crystal	space group	system	functional	remark	result
hydroxylated monoclinic HfO2(-111), with 2.3 terminal OH and 2.3 bridging OH per nm²	-	band of the Hf-O stretch of OH bonded to Hf (mixed with the torsion of OH bonded to Hf; 3 modes per cell), 1.3 nm² cell	rev-vdW-DF2	-	mean length of the bonds involved in the stretch 2.050 Å
3-layer stack of BN in Ab Bc Ca stacking	-	stacking listed bottom to top, anions in uppercase	rev-vdW-DF2	not checked against measurements	VBM energy with the top-side vacuum level set to zero -5.764 eV; conduction band edge E$_{c}$ relative to the vacuum level on the upper side -1.555 eV
2H-tungsten diselenide	P6$_{3}$/mmc, No. 194	Pb$_\text{W}$ defect	DD-RSH-CAM	spin-orbit coupling matters here, and is left out	(0/−) level relative to the valence band maximum 0.61 eV; (0/−) level's depth below the conduction band minimum 0.90 eV; (−/2−) level relative to the valence band maximum 1.11 eV; (−/2−) level's depth below the conduction band minimum 0.40 eV
amorphous SiCN:H dielectric whose H atomic fraction is 21% (represented by Si$_{46}$N$_{32}$C$_{26}$H$_{28}$)	-	reaction Si-H + HF → Si-F + H2 of one molecule with one Si-H bond, avg. over 3 typical bond sites	PBE0-D3(BJ) on r²SCAN+rVV10 geometries	the same calculation in r2SCAN+rVV10 missed its lab check on reaction energies; the glass is a bond-switching model; this glass's gap and easiest reactions may be those of defects	final-state energy relative to the free reactant molecule and pristine glass (by-product in the gas phase, negative if exoergic) -1.31 eV
C2 adsorbed on the Ru(10$\bar{1}$5) surface	-	-	r²SCAN+rVV10//rev-vdW-DF2	the same calculation in rev-vdW-DF2 missed its lab check	formation energy (reference species: CH$_{4}$(g), H$_{2}$(g)) 2.09 eV
NH$_{2}$/NH-terminated β-Si$_{3}$N$_{4}$(0001) (6.0 NH$_{2}$ nm⁻², 6.0 NH nm⁻²)	-	reaction N-H* + Si2Cl6 → N-Si(SiCl3)Cl2* + HCl (first ligand exchange; SiCl3 = trichlorosilyl), cell cross-section 1.50 nm² parallel to the surface	RPBE//r²SCAN+rVV10	not checked against measurements; other bonds change too	ΔE$_{rxn}$ from the separated reactants to the separated products 0.59 eV; E(adsorbed products) − E(separated reactants), before desorption 0.25 eV; desorption energy of the gaseous product 0.34 eV
single-layer MoS$_{2}$ with an amorphous HfO$_{2}$ overlayer	-	O atom (bonded to 2 Hf at 1.92 to 1.97 Å with an angle of 136°; 6.6 Å into the amorphous HfO2 from the interface) in a stack	HSE06 on HSE06+D3(BJ) geometries	one small model of the interface	ground-state intrinsic atomic orbital charge q$_{IAO}$ of O -0.72 e
polar o-ZrO$_{2}$ with 6.25% of the cations replaced by Nd and 1.56% of the O sites left vacant as compensation	-	biaxially strained (+2%) (001) film, one Zr$_{30}$Nd$_{2}$O$_{63}$ special quasi-random supercell, monodomain state, direction 1 the long axis and direction 3 the polar axis, with P measured from fluorite	r²SCAN+rVV10	not checked against measurements	out-of-plane d$_{33}$,f of a substrate-clamped film -7.02 pm/V
a-WO$_{3}$ surface (4.1 OH nm⁻²) representing the native oxide of tungsten	-	reaction O-H* + Ru(dmbd)(CO)3 → O-Ru(CO)3(dmbd·H)* (Ru(dmbd)(CO)3 = tricarbonyl(2,3-dimethylbutadiene)ruthenium), 1.46 nm² slab cell, gas phase at 10 Pa	transition-state theory on optB88-vdW//r²SCAN+rVV10	r2SCAN+rVV10 missed its lab check on sticking probabilities; a lower path may exist; one patch of a glass that a learned potential made; the product can fall back, so it assumes a further step that takes 1 s	log10 of the net turnover frequency in s⁻¹ at 150 °C, neglecting competing reactions -4.5; log10 of the net turnover frequency in s⁻¹ at 250 °C, neglecting competing reactions -6.5; log10 of the net turnover frequency in s⁻¹ at 350 °C, neglecting competing reactions -7.9; log10 of the net turnover frequency in s⁻¹ at 450 °C, neglecting competing reactions -8.9
amorphous In-Ga-Zn-O (In:Ga:Zn = 4:1:1)	-	Ga atom (neighbours O at 1.80, 1.84 and 1.85 Å; nearest metal Zn at 2.76 Å; 1.69 Å from the defect) with the most spin in its sphere at an O vacancy (charge +1; the missing O was bonded to 1 In, 1 Ga and 2 Zn; nearest metals Ga at 1.7 Å, Zn at 2.3 Å, In at 2.4 Å, Zn at 2.5 Å and Zn at 3.3 Å)	HSE06 on r²SCAN geometries	a learned potential made the glass; it may ionize in a larger cell; this form is never the stable one in HSE06	s-projected atomic spin population (PAW sphere) 0.070 electrons; on-site p spin magnetisation within the PAW radius 0.084 electrons; on-site d spin population (PAW sphere) 0.013 electrons
second transition state in the aqueous oxidation of the Si-Si bond of SiH2(OH)-Si(SiH3)3 (a cluster model of silicon) by peracetic acid	-	3 further explicit waters, etchant at 1 mol/L, multistep oxidation; at this point: Si-O forms, Si-Si breaks and O-O breaks	ωB97M-V/SMD//B3LYP-D4	-	Wiberg bond index of the Si–Si bond to the leaving group 0.74; intrinsic atomic orbital partial charge on the central silicon atom 1.02 e; net atomic charge of the leaving Si from IAO population analysis -0.23 e
Al on W's site in a stack of orthorhombic Hf0.5Zr0.5O2 between W(001) electrodes	-	at interface 1 in the electrode's terminating plane, bound to 2 Hf + 8 W, defect density 7.5×10¹³ per cm²	PBEsol	one site in one model	net Bader charge of the Al atom 0.50 e
the aqueous conversion of [VOF4(H2O)]⁻ (distorted octahedral, singlet) to [VOF4]⁻ (square pyramidal, singlet)	-	balanced by liquid water	LC-ωPBE-D3(BJ)/SMD//B3LYP-D4 with no outer waters	not checked against measurements	change in standard Gibbs free energy at 25 °C -12.1 kJ mol⁻¹
gaseous Nb(C5H15N2Si)2(NHtBu)(NtBu) (C5H15N2Si has SMILES CN(C)[N-][Si](C)(C)C)	-	from the crystal with space group P21/c, 4 formula units per primitive cell, an ordered model of a disordered crystal	rev-vdW-DF2	-	μ 3.59 D; ⟨Nb–N⟩ 2.104 Å
(100) facet of LiF	-	reaction Li(NH3)* + F* → Li vacancy + LiF(NH3)(g) at a top Li atom (originally bonded to 5 F), simulation cell with a 1.18 nm² cross-section parallel to the surface	r²SCAN+rVV10	not checked against measurements	desorption energy of the volatile etch product 3.72 eV
interstitial H in amorphous In-Ga-Zn oxide (In:Ga:Zn = 1:4:1)	-	-	HSE06 (relaxed in HSE06) + transition-state theory with r²SCAN prefactors	a learned potential made the glass; the activation energy is too high, to judge by measurements	SD over samples of the activation energy for defect diffusion (charge +1, 100–400 °C) 0.15 eV
α-quartz SiO2	P3221	Cu on Si's site, net spin 3 μB at charge 0 and 2 μB at charge -1	HISS	such values missed their lab check	free-to-bound emission linewidth at 0 K (electron capture in charge state 0) 0.57 eV; spectral width of the emission at T = 0 K (h⁺ capture, initial q = -1) 0.55 eV
zinc-blende GaP	F-43m	Al on Ga's site, neutral, 1e20 defects/cm³	HSE06 (partly with r²SCAN force constants) + T-matrix and Boltzmann transport	the same calculation in r2SCAN missed its lab check	average phonon-defect scattering rate at 0.5 THz due to the mass difference only 0.0033 ns⁻¹; average phonon-defect scattering rate at 1 THz due to the mass difference only 0.055 ns⁻¹; average phonon-defect scattering rate at 1.5 THz due to the mass difference only 0.31 ns⁻¹; average phonon-defect scattering rate at 2 THz due to the mass difference only 1.1 ns⁻¹; average phonon-defect scattering rate at 3 THz due to the mass difference only 11 ns⁻¹
W/a-HfO$_{2}$/W junction with (110)-oriented electrodes	-	O atom (bonded to 1 Hf at 2.04 Å and 3 W at 2.09 to 2.16 Å; 1.2 Å outside the electrode's outer plane) in a stack	PBEsol ΔSCF on r²SCAN geometries	atoms' shifts narrowly missed their lab check; one small model of the interface; the stack has a lower, rebuilt form; the oxide's binding energies are probably too high	O 1s core-level binding energy referenced to E$_{F}$ and calibrated against one experimental peak 531.87 eV
a-Ta$_{2}$O$_{5}$ (4.7 OH/nm²)	-	reaction O-H* + HfCl4 → O-HfCl3* + HCl at a full inhibitor layer of bis(dimethylamino)dimethylsilane (bound by SiMe2(NMe2)2 + H* → SiC4H12N* + C2H7N; 3.1 per nm²), cell footprint 1.27 nm²	r²SCAN+rVV10	an unconfirmed saddle; one patch of a glass that a learned potential made; the slab has a lower form	length of the reacting H–Cl bond in the transition-state structure 1.40 Å; length of the reacting Hf–O bond in the transition-state structure 2.08 Å; length of the reacting O–H bond in the transition-state structure 1.46 Å; length of the reacting Hf–Cl bond in the transition-state structure 2.72 Å
Pt(111) with one top-layer Pt atom replaced by P	-	relaxed P position: off-site	rev-vdW-DF2	-	height h of P above the top atoms of the bare surface 0.07 Å; Δr(P) relative to the lattice site 0.82 Å; nearest-neighbor P–Pt distance 2.29 Å; AIM atomic charge q_P 0.39 e; maximum host-atom displacement Δr$_{max}$ 0.32 Å
oxygen atom at a regular site near the amorphous Al$_{2}$O$_{3}$/amorphous InGa$_{3}$Zn$_{2}$O$_{8}$ interface	-	1.2 Å into the amorphous Al2O3 from interface 1, total charge +1, reaction: O-H → H on another O, sought towards the channel's middle	HISS + transition-state theory with a kT/h prefactor	one path at one site in one model; the reactants have a lower arrangement; not checked against measurements	log10(k$_{forward}$ [s⁻¹]), ZPE included, at 125 °C 8.0; log10(k$_{forward}$ [s⁻¹]), ZPE included, at 400 °C 10.2
alpha-beryllia	-	Ni$_\text{i}$ defect	G0W0@r²SCAN + r²SCAN relaxation energies	a lower state may be missing; less sure for a partly filled d or f shell; a charge may not be stable; the host's gap may be too narrow; not converged with the cell's size; not checked against measurements	(−/2−) level relative to the valence band maximum 9.21 eV
c-C(O)CH$_{2}$CH$_{2}$CHCHCH$_{2}$CH$_{2}$CH/Cu(111)	-	-	r²SCAN+rVV10//rev-vdW-DF2	the same calculation in rev-vdW-DF2 missed its lab check	reaction energy to form it from the gases H$_{2}$O, CH$_{4}$ and H$_{2}$ 8.76 eV